Calculated properties

| crystal | symmetry | theory | remark | excess enthalpy over a mechanical mixture of Immm Mg2Pd2Al and Immm Mg2Au2Al [meV atom⁻¹] |
|---|---|---|---|---|
| AlAuPdMg2 | No. 15 | optB86b-vdW | doubtful: it includes the strain energy of another functional's geometry | -16.82 |